Calculated properties

[r2SCAN] N3SiTi4 in P63/mmc, #194: surface energy γ of the lowest-energy face in its most stable termination at the nitrogen-rich limit = 1.65 J/m², electron work function for the energetically most favorable surface orientation and termination in the nitrogen-rich limit = 3.22 eV
[r2SCAN] Hf2TiN in Immm: surface energy γ of the lowest-energy face in its most stable termination at the nitrogen-rich limit = 1.93 J/m², electron work function for the energetically most favorable surface orientation and termination in the nitrogen-rich limit = 3.74 eV
[r2SCAN] Hf2N3Sc in P-3m1, #164: surface energy γ of the lowest-energy face in its most stable termination at the nitrogen-rich limit = 1.65 J/m²
[r2SCAN] HfNTa in P-3m1, #164, rich: N: surface energy γ of the lowest-energy face in its most stable termination at the nitrogen-rich limit = 2.55 J/m², electron work function for the energetically most favorable surface orientation and termination in the nitrogen-rich limit = 4.57 eV
[r2SCAN] CHf8N4 in R-3m, #166: surface energy γ of the lowest-energy face in its most stable termination at the nitrogen-rich limit = 1.83 J/m², electron work function for the energetically most favorable surface orientation and termination in the nitrogen-rich limit = 3.48 eV
[r2SCAN] GeN2Ti3 in P63/mmc, #194: surface energy γ of the lowest-energy face in its most stable termination at the nitrogen-rich limit = 1.60 J/m², electron work function for the energetically most favorable surface orientation and termination in the nitrogen-rich limit = 3.30 eV
[r2SCAN] Hf4ZrN4 in I4/m: surface energy γ of the lowest-energy face in its most stable termination at the nitrogen-rich limit = 1.68 J/m², electron work function for the energetically most favorable surface orientation and termination in the nitrogen-rich limit = 2.58 eV
[r2SCAN] Hf7N8 in P-1, #2: surface energy γ of the lowest-energy face in its most stable termination at the nitrogen-rich limit = 1.57 J/m², electron work function for the energetically most favorable surface orientation and termination in the nitrogen-rich limit = 2.19 eV